- gaseous AsMe2(NiPr2), name: (diisopropylamino)dimethylarsine: ωB97X-D3(BJ) As-C distance (center to ligand) 1.954 Å, As-N distance 1.834 Å, C-As-C angle 97 degrees, smallest C-As-N angle 100 degrees, largest C-As-N angle 102 degrees